Formula  Space group  Method  Remark  Result
rhombohedral Fe6Ti7  R-3m, #166  EAM (force field)  -  elastic constant C44 43.65 GPa; maximum zone-centre phonon frequency ω_max of the modelled cell 388.0 cm-1; Voigt-Reuss-Hill Poisson ratio ν_VRH 0.322; polycrystalline longitudinal sound velocity 6.200 km s⁻¹; S-wave velocity of the polycrystalline material 3.179 km s⁻¹; Debye temperature from elastic constants 435.8 K
cubic AuPtCaSr  F-43m, #216  LDA  -  elastic constant C44 35.59 GPa; Voigt-Reuss-Hill Poisson ratio ν_VRH 0.312; polycrystalline longitudinal sound velocity 3.457 km s⁻¹; S-wave velocity of the polycrystalline material 1.807 km s⁻¹; Debye temperature from elastic constants 213.3 K
rhombohedral Cu3Ni2Co2  R-3m, #166  SevenNet-0 (machine-learned potential)  -  elastic constant C44 37.51 GPa; Voigt-Reuss-Hill Poisson ratio ν_VRH 0.373; polycrystalline longitudinal sound velocity 5.350 km s⁻¹; S-wave velocity of the polycrystalline material 2.405 km s⁻¹; Debye temperature from elastic constants 360.6 K
rhombohedral Zr2BiLiO6  R3, #146  MACE-MPA-0 (machine-learned potential)  -  elastic constant C44 25.55 GPa; Voigt-Reuss-Hill Poisson ratio ν_VRH 0.315
Co2PdNi  P-6m2  EAM (force field)  -  elastic constant C44 47.69 GPa; Voigt-Reuss-Hill Poisson ratio ν_VRH 0.349; polycrystalline longitudinal sound velocity 4.947 km s⁻¹; S-wave velocity of the polycrystalline material 2.382 km s⁻¹; Debye temperature from elastic constants 346.5 K
tetragonal Cu2SrSiS4  I-42m, #121  PET-OMAD-S (machine-learned potential)  -  elastic constant C44 24.91 GPa; Voigt-Reuss-Hill Poisson ratio ν_VRH 0.346; polycrystalline longitudinal sound velocity 4.747 km s⁻¹; S-wave velocity of the polycrystalline material 2.304 km s⁻¹; Debye temperature from elastic constants 288.1 K
rhombohedral In4AuNi2  R-3m, #166  PET-OMat-S (machine-learned potential)  -  elastic constant C44 31.92 GPa; Voigt-Reuss-Hill Poisson ratio ν_VRH 0.350; polycrystalline longitudinal sound velocity 3.416 km s⁻¹; S-wave velocity of the polycrystalline material 1.640 km s⁻¹; Debye temperature from elastic constants 201.0 K
CdZn2SeTe2  I-4m2  Stillinger-Weber (force field)  -  elastic constant C44 30.94 GPa; Voigt-Reuss-Hill Poisson ratio ν_VRH 0.313; polycrystalline longitudinal sound velocity 3.928 km s⁻¹; S-wave velocity of the polycrystalline material 2.048 km s⁻¹; Debye temperature from elastic constants 224.4 K
MgTiZn2  Fm-3m  PBEsol  -  elastic constant C44 81.16 GPa; Voigt-Reuss-Hill Poisson ratio ν_VRH 0.257; polycrystalline longitudinal sound velocity 5.470 km s⁻¹; S-wave velocity of the polycrystalline material 3.129 km s⁻¹; Debye temperature from elastic constants 414.1 K
tetragonal CdCsAs  P4/nmm, #129  PET-OMAD-S (machine-learned potential)  -  elastic constant C44 10.20 GPa; Voigt-Reuss-Hill Poisson ratio ν_VRH 0.229; polycrystalline longitudinal sound velocity 2.553 km s⁻¹; S-wave velocity of the polycrystalline material 1.513 km s⁻¹; Debye temperature from elastic constants 159.7 K
hexagonal Ba3As2Bi  P-62m, #189  r²SCAN  -  elastic constant C44 16.33 GPa; Voigt-Reuss-Hill Poisson ratio ν_VRH 0.298; polycrystalline longitudinal sound velocity 3.130 km s⁻¹; S-wave velocity of the polycrystalline material 1.679 km s⁻¹; Debye temperature from elastic constants 163.8 K
rhombohedral PtRh2Ir  R-3m, #166  PET-OMat-S (machine-learned potential)  -  elastic constant C44 107.7 GPa; Voigt-Reuss-Hill Poisson ratio ν_VRH 0.289; polycrystalline longitudinal sound velocity 5.062 km s⁻¹; S-wave velocity of the polycrystalline material 2.757 km s⁻¹; Debye temperature from elastic constants 375.1 K
tetragonal GaPt12Mn3  P4/mmm, #123  MACE-MPA-0 (machine-learned potential)  -  elastic constant C44 102.0 GPa; Voigt-Reuss-Hill Poisson ratio ν_VRH 0.341
trigonal Ir2YO6  P-31m, #162  MACE-MPA-0 (machine-learned potential)  not the ground state  elastic constant C44 44.18 GPa; Voigt-Reuss-Hill Poisson ratio ν_VRH 0.348; polycrystalline longitudinal sound velocity 4.819 km s⁻¹; S-wave velocity of the polycrystalline material 2.327 km s⁻¹; Debye temperature from elastic constants 333.4 K
Y3NiGa3Sn2  P-62m  SevenNet-0 (machine-learned potential)  -  elastic constant C44 29.01 GPa; Voigt-Reuss-Hill Poisson ratio ν_VRH 0.388; polycrystalline longitudinal sound velocity 3.543 km s⁻¹; S-wave velocity of the polycrystalline material 1.518 km s⁻¹; Debye temperature from elastic constants 183.5 K
tetragonal PdSr2  I4/mcm, #140  PET-MAD-S 1.6 (machine-learned potential)  -  elastic constant C44 6.37 GPa; Voigt-Reuss-Hill Poisson ratio ν_VRH 0.316; polycrystalline longitudinal sound velocity 3.126 km s⁻¹; S-wave velocity of the polycrystalline material 1.622 km s⁻¹; Debye temperature from elastic constants 167.8 K
Hf2TiSi2  P4/mbm  PET-OMat-S (machine-learned potential)  -  elastic constant C44 119.0 GPa; Voigt-Reuss-Hill Poisson ratio ν_VRH 0.251; polycrystalline longitudinal sound velocity 5.459 km s⁻¹; S-wave velocity of the polycrystalline material 3.148 km s⁻¹; Debye temperature from elastic constants 402.6 K
rhombohedral AlGaPd6Ba2  R-3, #148  PET-OMat-S (machine-learned potential)  -  elastic constant C44 11.73 GPa; Voigt-Reuss-Hill Poisson ratio ν_VRH 0.349; polycrystalline longitudinal sound velocity 3.247 km s⁻¹; S-wave velocity of the polycrystalline material 1.564 km s⁻¹; Debye temperature from elastic constants 186.4 K
rhombohedral Al2GaNi4Y  R-3m, #166  SevenNet-l3i5 (machine-learned potential)  -  elastic constant C44 39.45 GPa; Voigt-Reuss-Hill Poisson ratio ν_VRH 0.367; polycrystalline longitudinal sound velocity 5.253 km s⁻¹; S-wave velocity of the polycrystalline material 2.409 km s⁻¹; Debye temperature from elastic constants 331.5 K
Hf3Zn2In  P4/mmm  PET-OMat-S (machine-learned potential)  -  elastic constant C44 66.11 GPa; Voigt-Reuss-Hill Poisson ratio ν_VRH 0.320; polycrystalline longitudinal sound velocity 3.751 km s⁻¹; S-wave velocity of the polycrystalline material 1.930 km s⁻¹; Debye temperature from elastic constants 240.0 K
TlAlPo2  I4/mcm  PET-MAD-S 1.6 (machine-learned potential)  -  elastic constant C44 12.57 GPa; Voigt-Reuss-Hill Poisson ratio ν_VRH 0.289; polycrystalline longitudinal sound velocity 2.214 km s⁻¹; S-wave velocity of the polycrystalline material 1.206 km s⁻¹; Debye temperature from elastic constants 122.8 K
tetragonal Mn4TaHf3  P4/mmm, #123  r²SCAN  doubtful  elastic constant C44 66.94 GPa; Voigt-Reuss-Hill Poisson ratio ν_VRH 0.040; polycrystalline longitudinal sound velocity 3.512 km s⁻¹; S-wave velocity of the polycrystalline material 2.431 km s⁻¹; Debye temperature from elastic constants 316.3 K
Ga3Al2N2As3  R3m  PET-OMAD-S (machine-learned potential)  -  elastic constant C44 36.63 GPa; Voigt-Reuss-Hill Poisson ratio ν_VRH 0.325; HV (empirical estimate) 5.421 GPa; polycrystalline longitudinal sound velocity 5.338 km s⁻¹; S-wave velocity of the polycrystalline material 2.717 km s⁻¹; Debye temperature from elastic constants 348.4 K
tetragonal Co5Fe2Ti  I4/mmm, #139  PET-OMat-S (machine-learned potential)  -  elastic constant C44 114.1 GPa; Voigt-Reuss-Hill Poisson ratio ν_VRH 0.329; polycrystalline longitudinal sound velocity 5.553 km s⁻¹; S-wave velocity of the polycrystalline material 2.804 km s⁻¹; Debye temperature from elastic constants 412.4 K